Computed values

When hexagonal WN (tungsten mononitride) (P6<sub>3</sub>/mmc, no. 194) is calculated with PET-OMat-S (machine-learned potential) (remark: without LO-TO splitting), the maximum zone-center phonon frequency (no LO-TO splitting) is 547 cm⁻¹.